Calculated properties

intermetallic Sc₈Fe₂Zn [Imm2] by r²SCAN → formation energy -0.05 eV/atom
SrAgGa3 [I-4m2] by r²SCAN → bulk modulus 61 GPa